DFT results

LaZnSn in P6₃/mmc, No. 194; r2SCAN; lightness (L*): 77; color coordinate a*: 1; yellowness (b*): 3; colour coordinate C* (CIELAB): 3
BaSrAuSi₃ in Fmmm, No. 69; r2SCAN; lightness (L*): 71; color coordinate a*: -2; yellowness (b*): 1; colour coordinate C* (CIELAB): 2
Mg₂Ni₃Si₅ in Cmc2₁, No. 36; r2SCAN; lightness (L*): 77; color coordinate a*: 1; yellowness (b*): -3; colour coordinate C* (CIELAB): 3
ordered CaCu₂Sn₀.₅Ge₁.₅ in P4̄m2, No. 115; r2SCAN; lightness (L*): 75; color coordinate a*: 11; yellowness (b*): 14; colour coordinate C* (CIELAB): 18